According to HSEsol, Zn on Cu's site in Cu2O (Pn-3m) (in its lowest form at each charge) (remark: not checked against measurements) has a relaxation volume for q = -1, EF at the VBM of 2.7 Å3, a ΔV_rel (q = -1, EF = EC) of -1.0 Å3, a (dE_f/dε_∥)_min over orientations, (001) biaxial strain, tension positive, q = -1, EF = E_VBM of -33 meV/%, a max. slope of formation energy vs. (001) biaxial tensile strain across orientational variants of the defect, q = -1, EF = VBM of 8 meV/%, a strain derivative of the defect formation energy for uniaxial stress along [110] (tensile strain positive), charge state -1, EF at the VBM, minimum over defect orientations of -23 meV/% and an upper limit over orientations of the formation energy vs. tensile strain slope, uniaxial stress along [110], charge -1, Fermi energy at the valence band edge of 3 meV/%.